crystal; space group; case; method; remark; result
wurtzite CdTe; P63mc; Ge_Te, 12.5% Ge doping; r²SCAN; -; "lattice parameter a 4.563 Å; unit-cell parameter c 7.624 Å; mean dopant–neighbour distance over the 4 closest atoms 2.651 Å; volume change per atom -2.639 %"
(110) Hf2Zn2Ga surface; Cmmm; slab thickness = 8.0 Å; optB88-vdW; -; workfunction 3.97 eV
Ba2SH2; P-3m1; As_S, sublattice concentration 1/6; r²SCAN; -; ΔE_sub 3.32 eV
KB6; Pm-3m; S_B, sublattice concentration 1/24; GGA-PBEsol; -; DOS within ~0.4 eV of E_F 0.116 states/eV per atom
NbWS3Te; Pmm2; Fe substituting for W (6-fold site), 12.5% Fe; r²SCAN+rVV10; -; DOS within ~0.4 eV of E_F 0.303 states/eV per atom
Sc5GeS5; C2/m; Se_S (site 2 of 3), sublattice concentration 1/20; GGA-PBEsol; -; DOS within ~0.4 eV of E_F 0.218 states/eV per atom
Li2MgMnF6; R3; Pb_Li (site 1 of 2), sublattice concentration 1/8; DD-RSH-CAM; -; "calculated largest gap near E_F 5.132 eV; calculated HOMO-LUMO energy gap ΔE_HL 4.272 eV; total magnetic moment per cell 19 Bohr magnetons; largest atomic spin magnetic moment 4.538 Bohr magnetons"
In3Al3P4As2; P3m1; Si substituting for P (site 4 of 4), 1 in 12; DD-RSH-CAM; doubtful; "total magnetic moment per cell 0.000 Bohr magnetons; largest atomic spin magnetic moment 0.000 Bohr magnetons"